formula & case & method & remark & result \\
\hline
surface dissociation step H$_2$(ad) → 2 H(ad) on molybdenum(110) with a pre-existing chlorine coverage of 5.3 atoms per nm² & supercell area of 1.12 nm² & RPBE//rev-vdW-DF2 & - & reverse E$_a$ relative to isolated adsorbed products 1.08 eV; transition-state energy relative to the gas-phase reactant 0.22 eV; difference in gas-referenced transition-state energy between the covered and clean surfaces (covered − clean) 0.36 eV \\
bond-breaking step CH$_2$* → CH* + H* on carbon-precovered iridium (111), 3.9 C nm⁻² & supercell area of 1.03 nm² & RPBE//rev-vdW-DF2 & the layer rearranges into a lower form than its reference; the search may have missed a lower arrangement of the layer & reverse E$_a$ relative to isolated adsorbed products 0.47 eV \\